Calculated properties

Calculations on the neutral Hf vacancy in HfSnTe₄ [Cmc2₁] (36-atom simulation cell) with r2SCAN+D3(BJ) yield a theoretical gap between filled and empty levels of 0.000 eV.
With PBEsol, we obtain for a substitutional I impurity at the Te site (next to 2 Hf and 1 Pt) in a sheet of Hf₂PtSe₄Te₂ (site fraction 1/10) a theoretical gap between filled and empty levels of 0.000 eV and a theoretical widest gap near the Fermi level of 0.233 eV.
Calculations on a neutral K interstitial in KTiPSe₅ [P1̄] (32-atom simulation cell) with HSE06 yield a theoretical gap between filled and empty levels of 1.354 eV.
Calculations on a neutral Si vacancy (site 2 of 2) in SnSi3C2Ge2 [C2] (32-atom cell) with optB88-vdW yield a theoretical gap between filled and empty levels of 0.000 eV.